According to r2SCAN, the Ti-Ta-Ru compound TiTaRu₂ (space group Fm3̄m) (remark: doubtful) has a density of states within about 0.2 eV of the Fermi level of 0.765 states/eV per atom.
According to PBEsol, mercury iron sulfide (HgFe₂S₄) (space group Fd3̄m) has an energy of formation of -0.4 eV per atom.
According to r2SCAN, lanthanum yttrium scandium oxide (LaYSc₂O₆) (space group P3̄m1) has a volume of 14 Å³ per atom.
At the PBE level, In₂AlP₂Sb (space group Imm2) (+0.75% biaxial strain in the (100) plane) shows a volume of 28 Å³ per atom.
At the PBEsol level, hafnium titanium silicide (Hf₄TiSi₅) (space group Immm) shows a volume of 18 Å³ per atom.
At the GFN1-xTB (tight binding) level, Al₃P₂As (space group I4̄m2) shows a shear modulus (Hill average) of 34.80 GPa, a Young's modulus (Hill average) of 89.41 GPa, an elastic constant C11 of 123.9 GPa, an elastic constant C12 of 29.94 GPa, an elastic constant C13 of 53.91 GPa and an elastic constant C33 of 98.98 GPa.
At the PBEsol level, the Mn-Ru-Pt-Co compound MnRuPtCo (space group P4mm) (remark: not the ground state) shows a density of states within about 0.2 eV of the Fermi level of 1.124 states/eV per atom, a mean Fermi velocity of 2.637 10⁵ m/s, a spin polarisation near the Fermi level of 10.38 % and a largest spin moment on one atom of 3.293 μB.
According to PBEsol, Te (space group Pm3̄m) (at 2 GPa) has a density of states within about 0.2 eV of the Fermi level of 0.529 states/eV per atom and a mean Fermi velocity of 16.41 10⁵ m/s.
At the PBEsol level, lanthanum palladium germanide (LaPd₂Ge₂) (space group I4/mmm) (-1.5% uniaxial strain along [001]) shows a density of states within about 0.2 eV of the Fermi level of 0.533 states/eV per atom, an energy relative to the unstrained cell of 1.474 meV/atom and a uniaxial stress, positive in tension of -1.535 GPa.
According to PBEsol, tantalum molybdenum carbide (Ta₃Mo₃C₄) (space group P3m1) has a density of states within about 0.4 eV of the Fermi level of 0.471 states/eV per atom.
According to PBEsol, 2H-Si (+1.5% biaxial strain in the (0001) plane) has an energy relative to the unstrained cell of 6.159 meV/atom and a mean in-plane stress, positive in tension of 3.221 GPa.
At the PBE level, Al2TaNbO8 (space group Cm) shows a shortest distance from O to its first shell of neighbours of 1.801 Å and a longest distance from O to its first shell of neighbours of 2.198 Å.